## trigonal NaLiGeF₆ (P312, No. 149)
DFT-r2SCAN results
static relative permittivity: 4.7